DFT results

DFT-r2SCAN gives In5Ga5Sn (P-6m2) a mass density of 6.76 g/cm^3.
r2SCAN+U gives Li5VO(PO4)2 (Ibam, No. 72) a mass density of 2.92 g/cm^3.
DFT-r2SCAN predicts that ScTiNiCu (F-43m, No. 216) has a mass density of 5.96 g/cm^3.
DFT-r2SCAN predicts that Ba2YbBiO6 (R-3, No. 148) has a mass density of 8.03 g/cm^3.
DFT-r2SCAN predicts that La5YMg2 (I4/mmm, No. 139) (remark: elastically unstable) has a mass density of 5.10 g/cm^3.
r2SCAN+rVV10 gives Nb2Se9 (C2/c, No. 15) a mass density of 5.22 g/cm^3.
DFT-r2SCAN predicts that PtCuZn6 (R-3m, No. 166) (remark: elastically unstable) has a mass density of 9.93 g/cm^3.
DFT-r2SCAN predicts that PrNi2Sb2 (I4/mmm, No. 139) has a mass density of 8.23 g/cm^3.